{"compound": "solid La(C5Me5)2(C5HMe4) (C5HMe4 has SMILES Cc1c(C)c(C)[cH-]c1C)", "system": "hypothetical molecular crystal isostructural with its dysprosium counterpart, space group P-1, 4 formula units per primitive cell", "method": "rev-vdW-DF2", "La-C bond length (avg.) [Å]": 2.860, "closest approach of carbon and hydrogen atoms in different molecules [Å]": 2.56, "shortest intermolecular H···H distance [Å]": 2.11, "shortest intermolecular C···C distance [Å]": 3.35}